Computed values

HfBr3 (P63/mcm)
functional: r²SCAN+rVV10
chain binding energy: 134 meV/Å